DFT results

Nb3NiSi3 (C2/m) by r2SCAN → ΔHf -0.69 eV per atom
Ca2PSn (Cmcm) by r2SCAN+rVV10 → calculated band gap in the presence of spin-orbit coupling 0.00 eV
AuS2Ti (P6_3/mmc) by r2SCAN → total magnetic moment per atom 0.00 μ_B/atom
LaRu2GeN (Cmcm) by r2SCAN → average atomic basin volume of lanthanum from Bader analysis 19.6 Å^3, average atomic basin volume of ruthenium from Bader analysis 17.4 Å^3, average atomic basin volume of germanium from Bader analysis 15.6 Å^3, average atomic basin volume of nitrogen from Bader analysis 11.5 Å^3
MgRu2Si2 (P4/mbm) by r2SCAN → real part of the relative permittivity at 633 nm 0.81, ε2 at 633 nm 14
CsF6TeTl (P3) by r2SCAN shifted to the HSE06 gap with spin–orbit coupling → ordinary refractive index at 589 nm 1.76, refractive index for 589 nm light polarised parallel to the c-axis 1.69
Cu8Au (I4/mmm) by r2SCAN → first-neighbor distance r(Cu–Cu) 2.48 angstrom, nearest-neighbour Cu–Au distance 2.63 angstrom
Cs3Pm2PrS6 (C2/m) by r2SCAN+rVV10 → electron effective mass mn* (density of states) 1.2 m₀, effective conduction band density of states (300 K) 3.4e+19 cm^-3, energy offset of the second conduction band from the first 0.52 eV, effective hole mass 1.1 m₀, m*_DOS,h 2.0 m₀, VB effective density of states at 300 K 6.9e+19 cm^-3